Computed values

reduced-density amorphous InGaZnO₄ (ρ = 4.75 g cm⁻³), In atom (bonded to 5 O at 2.11 to 2.20 Å), defect-free, quenched sample 3 by HSE06 on r²SCAN geometries (remark: such values missed their lab check, which had only other elements; a learned potential made the glass) => indium-115 quadrupolar coupling C_Q 308 MHz